DFT results

YCuGa3 in I-4m2 by DFT-r2SCAN → main component V_zz of the EFG tensor at Y 3.27 ×10²¹ V/m², η_Q(Y) 0.00, main component V_zz of the EFG tensor at Cu -2.36 ×10²¹ V/m², η_Q(Cu) 0.00, absolute value of eQV_zz/h at the copper nucleus 12.5 MHz, highest Cu NQR frequency 6.27 MHz
Cs2USCl5 in I4mm by r²SCAN+U → effective hole mass parallel to the ab plane 5.4 m₀, hole eff. mass (c direction) 5.3 m₀
Y2RhIr3P4 in P-4m2 by DFT-r2SCAN → yttrium 4d occupation number per atom 2.2, yttrium 4d band centre (filled states only, Fermi level at zero) -3.21 eV, rhodium 4d occupation number per atom 8.2, rhodium 4d band centre (filled states only, Fermi level at zero) -3.37 eV, iridium 5d occupation number per atom 7.8, iridium 5d band centre (filled states only, Fermi level at zero) -4.00 eV
LaAu4ZnAl2 in R-3m by DFT-r2SCAN (remark: metallic, and in good metals electrons carry most of the heat) → Pugh's ductility index (B/G) 3.03, speed of longitudinal sound waves 3.69 km s⁻¹, v_t 1.77 km s⁻¹, average elastic wave velocity v_m 1.99 km s⁻¹, Debye characteristic temperature 221 K, minimum phonon thermal conductivity 0.56 W/(m K)